Simulation summary

transition-state theory on r²SCAN+rVV10 run on Si(100)-(2×1), with one H on each dimer atom, carrying the product of RuO4 → RuO3* + O* (with further changes of bonds, opening one of the surface's Si-Si bonds, with one of its O inserted into a bond of the surface), H2 adsorbed, 1.18 nm² cell (remark: not checked against measurements; the precursor's own reaction is doubtful; the reference surface relaxed to a lower form) finished: log10 of the pre-exponential for desorption of the adsorbed molecule without reaction, in s⁻¹, at 250 °C = 12.5, common logarithm of k_des in s⁻¹ for the molecularly adsorbed species leaving intact at 150 °C = 12.7, common logarithm of k_des in s⁻¹ for the molecularly adsorbed species leaving intact at 250 °C = 12.7, common logarithm of k_des in s⁻¹ for the molecularly adsorbed species leaving intact at 350 °C = 12.6, common logarithm of k_des in s⁻¹ for the molecularly adsorbed species leaving intact at 450 °C = 12.6